Calculations on the reaction Mo((CH3)3CN)2Cl2* + Zn(C2H5)* → Mo((CH3)3CN)2Cl* + Zn(C2H5)Cl* on Mo(110) with harmonic transition-state theory on rev-vdW-DF2 (remark: this method missed its lab check on barriers; the barrier may be far too high, as the path may not begin at the reactant's lowest pose; only an estimate, as no saddle converged; a reactant or product has no intact minimum) yield a log10(k_f/s⁻¹) at 200 °C, per site at unit coverages of 4.8, a log10(k_f/s⁻¹) at 300 °C, per site at unit coverages of 6.0 and a log10(k_f/s⁻¹) at 400 °C, per site at unit coverages of 6.8.

Calculations on the reaction CH3NC* + O* → CH2NC* + OH* on Ru(0001) with harmonic transition-state theory on rev-vdW-DF2 (remark: this method missed its lab check on barriers) yield a log10(k_f/s⁻¹) at 200 °C, per site at unit coverages of -0.5, a log10(k_f/s⁻¹) at 300 °C, per site at unit coverages of 1.7, a log10(k_f/s⁻¹) at 400 °C, per site at unit coverages of 3.3 and a log10 of the reverse reaction rate per site in s⁻¹ at unit coverages and 300 °C of 7.8.